Formula, Symmetry, System, Method, Result
YRh, Cmcm, -, G₀W₀@r²SCAN, hot-electron lifetime at 2 eV (G0W0) 7.53 fs; λ_IMFP of electrons at an energy of 2 eV (G0W0) 2.9 nm; λ_IMFP of electrons at an energy of 5 eV (G0W0) 0.7 nm; hot-hole lifetime at 2 eV (G0W0) 4.2 fs; G0W0 hole inelastic mean free path at 2 eV 1.1 nm
cubic ZrRh3B(210) slab, Pm-3m, -, DFT (r2SCAN), surface energy σ 2.4 J m⁻²
Ba3Au4Sn4, Immm, (114) surface, DFT (PBEsol), surface energy σ 0.6 J m⁻²
hexagonal BiPO4, P3121, -, r²SCAN+rVV10, G 45 GPa; Young's modulus of elasticity 112 GPa
spinel magnesium thioaluminate, -, temperature: 300, DFT (r2SCAN), "highest principal lattice thermal conductivity (LTC) at 300 K from an r2SCAN phonon BTE calculation 10.58 W/mK; isotopically pure average lattice thermal conductivity at 300 K (r2SCAN, BTE) 10.67 W/mK; 4ph scattering rate Γ_4ph normalised by the total rate for heat-carrying modes at 300 K (BTE with r2SCAN force constants) 4.5 %; r2SCAN BTE mean free path Λ50 at 50% thermal conductivity accumulation at 300 K 70.6 nm; lattice contribution to the thermal conductivity along a at 300 K (Boltzmann transport, r2SCAN functional) 10.58 W/mK; BTE-calculated b-direction phonon thermal conductivity κph at 300 K in r2SCAN 10.58 W/mK"
rhombohedral ordered SrSe0.5S0.5, R-3m, -, perturbation theory (r²SCAN), electronic dielectric constant supplied to AMSET 4.5
orthorhombic LaTe5(041) slab, Cmcm, -, r²SCAN+D4, WF 5.4 eV
monoclinic Ca2Cu2HfS5, C2/m, -, PBE0, formation energy -1.6 eV/atom
ScZr4N4, C2/m, -, DFT (r2SCAN), calculated E_gap 0.0 eV
Ba3Cu4As4, C2/m, -, "r²SCAN, with independent particles", film k at 365 nm 2.02; optical constant n of the film at a wavelength of 365 nm 2.65
Ca3MoO6, P21/c, (111) surface, DFT (r2SCAN), surface energy σ 1.0 J m⁻²
Cu2MgGeSe4, I-42m, -, "AMSET without the carriers' screening of phonons (r²SCAN's bands fitted to HSE06's, with spin-orbit coupling)", "Seebeck coefficient calculated with AMSET at 900 K and an electron concentration of 10¹⁹ cm⁻³ -232 uV/K; 1/τ_POP (electrons, pure crystal, 900 K) 48.9 per ps; fraction of electron scattering due to polar phonons in the pure crystal at 900 K 90 %"